compound & symmetry & system & theory & surface formation energy [J m-2] \\
\hline
Cs$_{2}$Bi$_{2}$MnS$_{5}$(100) surface & #62 & Cs-terminated, with Cs and S beneath & r2SCAN+rVV10 & 0.51 \\
SrCaCuGeSi$_{2}$(111) surface & #69 & GeSi-terminated, with SrCa beneath & r2SCAN meta-GGA & 0.97 \\
MnSn$_{3}$(100) surface & #64 & terminated by 2 Sn, with Mn beneath & r2SCAN meta-GGA & 0.50 \\
orthorhombic Ag$_{2}$SO$_{4}$(111) surface & - & Ag-terminated, with O beneath & r2SCAN meta-GGA & 0.33 \\
half-Heusler MnCuSb(110) surface & - & terminated by half a layer of MnCuSb, with MnCuSb beneath & r2SCAN meta-GGA & 0.96 \\
Cu$_{3}$V$_{2}$O$_{8}$(111) surface & #14 & terminated by O (out of 3 O), with Cu, O, 2 O (out of 3 O) and V beneath & r2SCAN meta-GGA & 0.68 \\
Ti3Cu3O & Fd-3m & (100) surface, ending in half a plane of Cu2O2 over 2 Cu & r2SCAN meta-GGA & 2.07 \\
NbCuGa$_{2}$(001) surface & #123 & terminated by half a layer of Ga, with NbCu beneath & r2SCAN meta-GGA & 2.09 \\